With DFT-LDA, we obtain for MoVTe2Se2 (P3m1, trigonal) ((0001) plane strained biaxially by +1.5%, remaining dimensions unchanged) a net magnetic moment μ of 0.12 μB per atom.